{"formula": "reaction 6 AlH3(N(CH3)3)(g) + 2 WOF4(g) → W(s) + WO2F2(g) + 6 AlF(g) + 6 N(CH3)3(g) + 9 H2(g)", "xc": "r²SCAN+rVV10//rev-vdW-DF2", "remark": "this method missed its lab check, putting depositions too far uphill", "ΔEel for the reaction [eV]": 6.55, "Gibbs free energy change at 200 °C for gaseous reactants and products each at 1 bar [eV]": -3.00, "Gibbs free energy change at 300 °C for gaseous reactants and products each at 1 bar [eV]": -4.85, "Gibbs free energy change at 400 °C for gaseous reactants and products each at 1 bar [eV]": -6.70}
{"formula": "reaction Cu(hfac)(cod)(g) + 1/2 CH3CH2OH(g) → Cu(s) + Hhfac(g) + cod(g) + 1/2 CH3CHO(g)", "case": "Hhfac: hexafluoroacetylacetone (enol), cod: 1,5-cyclooctadiene, hfac: hexafluoroacetylacetonate", "xc": "RPBE//rev-vdW-DF2", "remark": "this method missed its lab check, putting depositions too far uphill", "ΔEel for the reaction [eV]": 0.12, "Gibbs free energy change at 200 °C for gaseous reactants and products each at 1 bar [eV]": -0.81, "Gibbs free energy change at 300 °C for gaseous reactants and products each at 1 bar [eV]": -0.99, "Gibbs free energy change at 400 °C for gaseous reactants and products each at 1 bar [eV]": -1.16}